Compound & Space group & System & Method & Remark & Result \\
\hline
FeB-type HfSi (100) & - & 10.2 Å slab & WC & doubtful: it includes the strain energy of another functional's geometry & surface energy γ 2.67 J m-2 \\
HfZrPdPtSi2 & Pmc21 & (010) surface, 22.6 Å film & DFT-PBEsol & - & mean nearest-neighbour distance 2.548 angstrom; slab thickness d between the centres of the outermost atoms 21.24 angstrom; minimum distance between any two atoms 2.413 angstrom \\